ZnAl2SeTe3 (P1), neutral Zn vacancy, 35-atom cell, from the pure elements | DFT-HSE06 (remark: doubtful: it includes the strain energy of another functional's geometry) | formation energy: 2.91 eV
C₃NbTa₃V₂ (No. 8), neutral vacancy on the C sublattice (next to 2 Nb, 3 Ta and 1 V), vs. pure elements, 27 atoms/cell | DFT-PBEsol | formation energy: 2.77 eV
Al₃Ca₂Ir₂ (No. 12), neutral Ir antisite on the Al site (next to 3 Al and 3 Ir), vs. pure elements, 28 atoms/cell | DFT-HSE06 (remark: doubtful: it includes the strain energy of another functional's geometry) | formation energy: 1.42 eV
ordered SnS₁.₆Se₀.₄ (No. 164), neutral S antisite on the Se site, vs. pure elements, 45 atoms/cell | DFT (LDA) (remark: doubtful: it includes the strain energy of another functional's geometry) | formation energy: -0.32 eV
ordered W₀.₆Mo₀.₄S₂, neutral W antisite on the Mo site (site 1 of 2) in a sheet, vs. pure elements, 30 atoms/cell | PET-OMat-S+D3(BJ) (machine-learned potential) | formation energy: 0.21 eV
CaF2 (P-62m), neutral Ca vacancy (site 2 of 2), 27-atom cell, F-rich | SevenNet-0 (machine-learned potential) (remark: doubtful: the cells may differ in a second way, such as a distortion that only some of them made, so their differences needn't come from the stated change) | formation energy: 0.67 eV
K2CdSnS4 (C2), neutral K interstitial, 32-atom cell, from the pure elements | DFT-PBEsol | formation energy: 0.05 eV
MgAg3ZnGa (P21/m), neutral Ag-on-Zn antisite, 36-atom cell, from the pure elements | DFT-r2SCAN | formation energy: -0.02 eV
Cu₂FeSe₄Si (No. 42), neutral vacancy on the Si sublattice, vs. pure elements, 32 atoms/cell | vdW-DF2 (remark: doubtful: it includes the strain energy of another functional's geometry) | formation energy: 0.54 eV
AuIn₃Pd₁₂ (No. 123), neutral vacancy on the Pd sublattice (site 3 of 5), vs. pure elements, 32 atoms/cell | r2SCAN+SOC (remark: doubtful: it includes the strain energy of another functional's geometry) | formation energy: 1.11 eV
ordered Mg₁.₅Zn₀.₅SnO₄ (No. 44), neutral Sn self-interstitial, vs. pure elements, 28 atoms/cell | DFT-r2SCAN | formation energy: 6.91 eV
AuPSr (No. 119), neutral vacancy on the P sublattice, vs. pure elements, 30 atoms/cell | DFT-PBEsol | formation energy: 1.72 eV
KAgRuCl6 (P312), neutral He interstitial, 27-atom cell, from the pure elements | r2SCAN+rVV10 | formation energy: 0.01 eV
La6YS8 (I4/mmm), neutral S vacancy (6-fold site), 30-atom cell, from the pure elements | DFT-r2SCAN | formation energy: 5.33 eV
Ga₂RaSe₆Si (No. 1), neutral vacancy on the Ga sublattice (site 1 of 2), vs. pure elements, 30 atoms/cell | DFT-HSE06 (remark: doubtful: it includes the strain energy of another functional's geometry) | formation energy: 3.80 eV
CrFe₄Rh (No. 216), neutral vacancy on the Rh sublattice, vs. pure elements, 24 atoms/cell | rSCAN (remark: doubtful: it includes the strain energy of another functional's geometry) | formation energy: 4.32 eV